With DFT (r2SCAN), we obtain for YHf3Rh4 [R-3m] a bulk modulus of 124 GPa.
Calculations on the 99Ru Mössbauer resonance in orthorhombic SmRuGe [#62] with DFT (r2SCAN) yield a Ru Mössbauer isomer shift with respect to ruthenium metal of -0.39 mm/s, a quadrupole coupling eQV_zz at the Ru site of 0.62 mm/s, a V$_{zz}$ at the Ru nucleus of 7.95 ×10²¹ V/m² and an asymmetry parameter of the electric field gradient at Ru of 0.19.